Computed values

Crystal, Space group, System, Functional, Remark, Result
Ti₆IrGa intermetallic, Pm-3, -, r²SCAN, -, mass per unit volume 7.14 g/cm³; energy above the convex hull of competing phases 8 meV/atom; cohesive energy Ec 5.22 eV atom⁻¹; electronic DOS g(EF) 0.63 per eV per atom
YMnB, P4/nmm, -, r²SCAN, the magnetic order is undecided, magnetization M 0.69 μ_B/atom
Ba2CaWO6, I4/m, (001) surface, r²SCAN, -, surface energy σ 1.08 J m-2
inverse Heusler Fe₂CoSi(110), -, -, r²SCAN, -, surface energy σ 2.31 J m-2
PmCu intermetallic, Cmcm, (111) facet, r²SCAN, -, work function 3.15 eV
Ba₂Bi₂O₂Te₃, C2/m, -, r2SCAN+rVV10, -, orientationally averaged coefficient of linear thermal expansion αL at 300 K from fully quasiharmonic r²SCAN calculations 17.4 10⁻⁶/K; r²SCAN fraction of the positive part of CTE(300 K) compensated by modes with γi < 0 0.00 %
Ti₂VIn intermetallic, P4/mmm, -, GGA-PBEsol, -, average volume per atom 16.6 Å3/atom
RhAu₈ intermetallic, I4/mmm, (110) facet, r²SCAN, -, work function 5.14 eV